First-principles data

Cd1 Mn1 [Pm-3m] | RPBE (remark: not the ground state) | C12: 59.19 GPa | C44: 56.36 GPa | largest single-site spin moment (m_max): 3.883 Bohr magnetons | Voigt-Reuss-Hill Poisson ratio ν_VRH: 0.331
w-BAs | PBEsol | isotropic shear modulus μ (Hill approximation): 129.7 GPa | Young's modulus (Voigt–Reuss–Hill average): 297.9 GPa | C11: 332.1 GPa | C12: 58.97 GPa | C13: 28.33 GPa; vs experimental value: BAs (cubic, F-43m): shear modulus 128 GPa, Young's modulus 388 GPa (single crystal)